First-principles data

TiSi2 (titanium disilicide) in Fddd, orthorhombic, randomly distributed Pd_Ti substitutional defects, Ti-site fraction 9%, overall site fraction 2.9/100
functional: LDA on PBEsol geometries
density of states at the Fermi level: 0.35 states/(eV atom)

W2N (ditungsten nitride) in I41/amd, tetragonal, free-standing wire, 0.48 nm across and running along [001],, 12 atoms per unit cell, composition W8N4
functional: RPBE on rescaled r2SCAN geometries
remark: functionals differ widely on its moments
Fermi-level density of states D(E_F) after broadening (E_F lying in the energy gap): 0.751 states/(eV atom)

Al (aluminum) in Fm-3m, cubic, free-standing wire, 2.41 nm across and running along [111],, 199 atoms per period
functional: r2SCAN meta-GGA
density of states at the Fermi level: 0.365 states/(eV atom)

Au (gold) in Fm-3m, cubic, suspended (111)-oriented film, 0.71 nm in thickness,, 3 atomic planes, ordered array of 6.8 F adatoms per nm² on the upper surface
functional: RPBE on rescaled r2SCAN geometries
density of states at the Fermi energy per conductor atom: 0.300 states/(eV atom)